{"formula": "ligand-exchange intermediate for BCl3(g) + AlI3(g) → BCl2I(g) + AlClI2(g)", "case": "S = 0, new bonds formed and old bonds not yet broken", "xc": "ωB97X-D3(BJ)", "Al-Cl distance (bond that the reaction forms) [Å]": 2.28, "Al-Cl Mayer bond order (bond that the reaction forms)": 0.68}
{"formula": "Be-doped rock-salt MgO (4 Be replacing Mg in 16 formula units)", "case": "single quasirandom P1 structure, (111) thin film at a biaxial misfit strain of +1%, pseudocubic lattice parameters a ≤ b ≤ c", "xc": "PBEsol", "remark": "the same calculation in r2SCAN+rVV10 missed its lab check; for one orientation of the dopants; r2SCAN+rVV10 missed a lab check of how strain shifts anatase's soft mode", "soft-mode frequency along a [cm-1]": 377, "soft-mode frequency along b [cm-1]": 378, "soft-mode frequency along c [cm-1]": 413, "soft-mode share of the ionic permittivity along a": 0.12, "soft-mode share of the ionic permittivity along b": 0.08, "soft-mode share of the ionic permittivity along c": 0.12}
{"formula": "Ge", "case": "substitutional Ga atom (Ga_Ge), net charge -1 e", "xc": "PBEsol", "remark": "the host's gap nearly or wholly closes in this functional", "stretching force constant between Ga and Ge (the 4 nearest Ge) [eV/Å²]": 6.7}
{"formula": "TiAl", "sg": "P4/mmm, No. 123", "case": "substrate-free layer, 0.61 nm thick, parallel to the (001) plane, indices of the four-atom cell, 3 atomic layers, both faces Al-terminated, 300 K, current along [100]", "xc": "PBEsol on rescaled r2SCAN geometries", "remark": "not checked against measurements", "ballistic conductance per width [G₀/nm]": 3.97, "ballistic conductance per cross-sectional area [×10¹⁵ S/m²]": 0.507, "ratio to the bulk's ballistic conductance per area": 0.567, "ratio to the bulk's conductivity (at the same constant relaxation time)": 0.525}
{"formula": "ferroelectric orthorhombic HfO2", "case": "H interstitial defect (H_i)", "xc": "DD-RSH-CAM", "distance from the H atom to its nearest neighbour, O (charge +1) [Å]": 0.95, "distance from the H atom to its nearest neighbour, Hf (charge -1) [Å]": 1.96}
{"formula": "an O vacancy with added NH near the interface of amorphous SiO2 on amorphous InGaZnO4", "case": "1.3 Å into the amorphous InGaZnO4 from interface 1", "xc": "HISS", "remark": "one site in one model; a lower structure may be missing; not checked against measurements", "binding energy (positive if bound) relative to a free NH radical (Fermi level at mid-gap of amorphous InGaZnO4) [eV]": 1.97}
{"formula": "gaseous Ga(acac)2⁻", "case": "singlet, rearranged, anion of: bis(acetylacetonato)gallium", "xc": "PBE0-D3(BJ)//ωB97X-D3(BJ)", "electronic energy of the triplet relative to the singlet [eV]": 0.59}
{"formula": "interstitial Bi in amorphous SiO2", "case": "ε_F = E_g/2, referenced to the VBM", "xc": "DD-PBE0 on r2SCAN geometries", "remark": "not checked against measurements; a learned potential made the glass", "most stable charge state [e]": 1}
{"formula": "AbC BcA-stacked parallel HfSe2 bilayer", "case": "atomic planes listed from the bottom, A/B/C for anions and a/b/c for cations", "xc": "rev-vdW-DF2", "remark": "not checked against measurements", "interlayer shear mode of rigid layers [cm-1]": 8.6, "interlayer breathing mode of rigid layers [cm-1]": 26.2}
{"formula": "Si(110), with one H on each top Si atom", "case": "reaction PH2(tBu) → PH(tBu)* + H* (opening one of the surface's Si-Si bonds; PH2(tBu) = (tert-butyl)phosphine), 1.25 nm² cell", "xc": "r2SCAN+rVV10", "remark": "this method missed its lab check on barriers", "activation barrier (from the adsorbed state) [eV]": 1.58, "transition-state energy (relative to the separated reactants) [eV]": 1.29}
{"formula": "reaction in which the F⁻ anion splits the Si–O bond of Si(OH)3–OAl(OH)2(H2O) (a cluster model of aluminum silicate) in water", "case": "extra explicit waters: 3, etchant: 1 M, mechanism: associative", "xc": "LC-ωPBE-D3(BJ)/SMD//B3LYP-D4", "remark": "this method missed its lab check; includes the metal's uptake of water; the metal may hold too few waters; forms with a further bridge, which can be much lower, were left out", "Gibbs energy of the reactant complex relative to the separated reactants (25 °C) [kJ/mol]": -12.6, "Gibbs energy of the first transition state relative to the separated reactants (Si-F forms, 25 °C) [kJ/mol]": 56.6, "Gibbs energy of the intermediate relative to the separated reactants (adduct, 25 °C) [kJ/mol]": 14.3, "Gibbs energy of the second transition state relative to the separated reactants (Si-O breaks, 25 °C) [kJ/mol]": 23.6, "Gibbs energy of the product complex relative to the separated reactants (25 °C) [kJ/mol]": -1.6}
{"formula": "gaseous SiMe3(NiPr2)⁺", "case": "doublet, cation of: (diisopropylamino)trimethylsilane", "xc": "ωB97X-D3(BJ)", "Hirshfeld spin population on the diisopropylamido ligand": 0.92}